surface reaction CHCHCHC* + O* ⟶ CCHCHC* + OH* on the Ru(10-11) slab / rev-vdW-DF2 / r(C···H) of the scissile bond in the transition structure: 1.48 angstrom / d(H–O) at the transition state for the incipient bond: 1.29 angstrom / imaginary frequency of the transition state (magnitude, rigid slab): 1661 1/cm / q<sub>Bader</sub>(ads) at the TS: -1.68 e / ΔZPE‡ (forward): -0.13 eV